{"formula": "RbTaTeO6", "sg": "P4122", "xc": "DFT (r2SCAN)", "atomic volume [Å³ per atom]": 15.1}
{"formula": "TlNdS2", "sg": "R-3m", "xc": "hybrid DFT (HSE06)", "remark": "4f levels left out", "computed smallest direct gap [eV]": 3.01, "computed SOC-corrected band gap [eV]": 2.15}
{"formula": "SnLi2O3(0 0 1) surface", "sg": "#12", "xc": "DFT (r2SCAN)", "remark": "may be polar", "specific surface energy [J/m^2]": 2.78}
{"formula": "ordered Na0.5Li0.5SnN(1 1 1) surface", "sg": "#26", "xc": "r²SCAN+rVV10", "remark": "may be polar", "specific surface energy [J/m^2]": 0.87}